(010) monoclinic ordered Ga₀.₇₅Al₀.₂₅As₀.₅Sb₀.₅ surface in Cm, 8.4 Å slab; SevenNet-l3i5 (machine-learned potential); surface energy per unit area 0.46 J/m2